Computed values

| Formula | Functional | Remark | log₁₀(k_1/s⁻¹), forward step, per site with θ = 1 for each adsorbed reactant, T = 200 °C | log₁₀(k_1/s⁻¹), forward step, per site with θ = 1 for each adsorbed reactant, T = 300 °C | log₁₀(k_1/s⁻¹), forward step, per site with θ = 1 for each adsorbed reactant, T = 400 °C | log10 of the reverse rate constant in s⁻¹ at 300 °C, per site at unit coverages |
|---|---|---|---|---|---|---|
| reaction CH₂CH₂OH* + O* → CHCH₂OH* + OH* on the Ru(0001) surface | harmonic transition-state theory on optB88-vdW//rev-vdW-DF2 | the same calculation in rev-vdW-DF2 missed its lab check on barriers | -1.2 | 1.4 | 3.2 | 4.9 |